Simulation summary

Zn impurity at the Σ9 (114)[1-10] symmetric tilt grain boundary in body-centered cubic Mo (1 solute atom per 0.84 nm²) was studied in GGA-PBEsol (remark: only its sign in r2SCAN was checked against measurements), where its Rice-Wang change in the work of separation per solute atom (negative if embrittling) (solute left where the cleavage finds it) equals -0.99 eV.
Sn at the Cu(111)/β-Si3N4(0001) coincidence interface (Γ = 1/0.50 atoms/nm², 9:1 interface supercell, twisted by 0°, Si3N4 lattice strained -0.3% and -0.3%) was studied in RPBE (remark: the same calculation in r2SCAN missed its lab check; an idealized interface, with no sites tried inside the Si3N4; the conductor would break within itself first; the fracture surfaces are metastable; includes a transfer of charge that parted faces wouldn't have), where its Rice-Wang change in the work of separation per solute atom (negative if embrittling) (solute on the Si3N4 fracture surface) equals -0.52 eV.
Within RPBE, Si substituting for Al at the Σ3 (111)[1-10] symmetric tilt grain boundary in CsCl-type NiAl (one solute atom per 0.57 nm²) (remark: not checked against measurements) is found to have a Rice-Wang change in the work of separation per solute atom (negative if embrittling) (solute at its most stable site on either fracture surface) of -0.54 eV.
Within r²SCAN, Cu segregant at the Ti-terminated Ru(0001)/TiN(111) coincidence interface (Γ = 1/1.01 atoms/nm², 16:13 interface supercell, twisted by 13.9°, TiN lattice strained 0.3% and 0.3%) (remark: this method missed its lab check; an idealized interface, with no sites tried inside the TiN; the conductor would break within itself first) is found to have a Rice-Wang change in the work of separation per solute atom (negative if embrittling) (solute on the Ru fracture surface) of -0.21 eV and a change in the work of separation per area (solute on the Ru fracture surface) of -0.03 J/m².
Within RPBE, molybdenum at the coincidence-lattice interface of rhodium (111) with the aluminum-terminated (0001) face of α-phase Al2O3 (Γ = 1/0.75 atoms/nm², 3:1 interface supercell, twisted by 30°, Al2O3 lattice strained -2.2% and -2.2%) (remark: the same calculation in r2SCAN missed its lab check; an idealized interface, with no sites tried inside the Al2O3; the cell's two interfaces act on each other across the thin layer) is found to have a Rice-Wang change in the work of separation per solute atom (negative if embrittling) (solute on the Rh fracture surface) of -0.05 eV.
interstitial O at the Si-terminated NiSi2(111)/Si-terminated 3C-SiC(111) coincidence interface (Γ = 1/1.13 atoms/nm², 9:13 interface supercell, twisted by 13.9°, SiC lattice strained 2.9% and 2.9%) was studied in RPBE (remark: the same calculation in r2SCAN missed its lab check; an idealized interface, with no sites tried inside the SiC; the conductor would break within itself first; includes a transfer of charge that parted faces wouldn't have), where its Rice-Wang change in the work of separation per solute atom (negative if embrittling) (solute on the SiC fracture surface) equals -0.59 eV.
C at the Σ13 (320) symmetric tilt grain boundary about [001] in fcc Cu (1 solute atom per 0.69 nm²) was studied in r²SCAN (remark: only its sign was checked against measurements), where its Rice-Wang change in the work of separation per solute atom (negative if embrittling) (solute left where the cleavage finds it) equals -0.01 eV and its change in the work of separation per area (solute left where the cleavage finds it) equals 0.00 J/m².
Within RPBE+D4, interstitial O at the coincidence interface of C54 TiSi2(001) with two sheets of graphene (one solute atom per 0.59 nm², matched at 1:4 surface cells, rotated by 0.1°, graphene strained by -2.8% and -3.4%, with a the shortest axis and c the longest) (remark: the same calculation in r2SCAN missed its lab check; an idealized interface, with no sites tried inside the graphene) is found to have a Rice-Wang change in the work of separation per solute atom (negative if embrittling) (solute on the graphene fracture surface) of 4.61 eV.
Within RPBE, Mg_Mo at the (112)[1-10] symmetric tilt grain boundary in C11b MoSi2 (1 solute atom per 0.82 nm²) (remark: not checked against measurements) is found to have a Rice-Wang change in the work of separation per solute atom (negative if embrittling) (solute at its most stable site on either fracture surface) of -1.56 eV.
Within RPBE, S substituting for Al at the coincidence interface of Al-terminated θ-CuAl2(001) with TiN(001) (one solute atom per 0.72 nm², matched at 1:4 surface cells, rotated by 0°, TiN strained by 0.3% and 0.3%) (remark: the same calculation in r2SCAN missed its lab check; an idealized interface, with no sites tried inside the TiN) is found to have a Rice-Wang change in the work of separation per solute atom (negative if embrittling) (solute on the CuAl2 fracture surface) of -1.63 eV.
Within GGA-PBEsol, Cl replacing Al at the coincidence interface between NiAl(110) and Ru(0001) (1 solute per 0.93 nm², 8:15 surface unit cell match, twist angle 30°, Ru strain -0.2% and -2.2%) (remark: the same calculation in r2SCAN missed its lab check; an idealized interface, with no sites tried inside the Ru; the conductor would break within itself first) is found to have a Rice-Wang change in the work of separation per solute atom (negative if embrittling) (solute on the NiAl fracture surface) of -2.87 eV.
Mn segregant at the N-terminated Cu(111)/WC-type TaN(0001) coincidence interface (Γ = 1/0.66 atoms/nm², 4:3 interface supercell, twisted by 30°, TaN lattice strained -0.6% and -0.6%) was studied in r²SCAN (remark: this method missed its lab check; an idealized interface, with no sites tried inside the TaN; the fracture surfaces are metastable), where its Rice-Wang change in the work of separation per solute atom (negative if embrittling) (solute on the TaN fracture surface) equals -0.76 eV and its change in the work of separation per area (solute on the TaN fracture surface) equals -0.18 J/m².
Si segregated to the coincidence interface between Ru(0001) and N-terminated wurtzite AlN(000-1) (Γ = 1/0.76 atoms/nm², 4:3 interface supercell, twisted by 30°, AlN lattice strained 0.5% and 0.5%) was studied in GGA-PBEsol (remark: the same calculation in r2SCAN missed its lab check; an idealized interface, with no sites tried inside the AlN; includes a transfer of charge that parted faces wouldn't have), where its Rice-Wang change in the work of separation per solute atom (negative if embrittling) (solute on the AlN fracture surface) equals -3.04 eV.
Within GGA-PBEsol, S-for-Al substitution at the CSL interface of Al3Sc(111) and N-terminated TiN(111) (Γ = 1/0.87 atoms/nm², 1:4 interface supercell, twisted by 0°, TiN lattice strained -3.4% and -3.4%) (remark: the same calculation in r2SCAN missed its lab check; an idealized interface, with no sites tried inside the TiN; the conductor would break within itself first) is found to have a Rice-Wang change in the work of separation per solute atom (negative if embrittling) (solute on the TiN fracture surface) of 1.23 eV.
Within RPBE, interfacial Cl at coincident Mo(110)/Ru(0001) (1 solute per 1.05 nm², 15:16 surface unit cell match, twist angle 24.7°, Ru strain 3% and 0.9%) (remark: the same calculation in r2SCAN missed its lab check; an idealized interface, with no sites tried inside the Ru) is found to have a Rice-Wang change in the work of separation per solute atom (negative if embrittling) (solute on the Ru fracture surface) of -4.33 eV.
Rh (fcc) sigma-3 (112)[1-10] symmetric tilt grain boundary containing Mg (1 solute atom per 0.71 nm²) was studied in GGA-PBEsol (remark: only its sign in r2SCAN was checked against measurements), where its Rice-Wang change in the work of separation per solute atom (negative if embrittling) (solute at its most stable site on either fracture surface) equals -0.95 eV.